First-principles data

reaction Mo(N(CH3)2)4* + O* → Mo(CH3NCH2)(N(CH3)2)3* + OH* on Mo(321) precovered with 10.8 O per nm², surface cell area 1.67 nm² by r2SCAN+rVV10//rev-vdW-DF2 (remark: the same calculation in rev-vdW-DF2 missed its lab check on clean surfaces' barriers; the layer rearranges into a higher form than its reference, and a lower one may exist; the clean surface's cell may differ in width) → ΔΔE_TS (covered − clean, each vs. gas phase) 2.16 eV
reaction Ru(cymene)(chd)* + O* → Ru(cyclo[CH2CHCHCHCHCH])(cymene)* + OH* on Ru(0001) precovered with 7.5 O per nm², 1.59 nm² cell, chd: 1,3-cyclohexadiene, cymene: p-cymene by RPBE//rev-vdW-DF2 (remark: it binds differently on the clean surface; the clean surface's cell may differ in width) → ΔΔE_TS (covered − clean, each vs. gas phase) -0.33 eV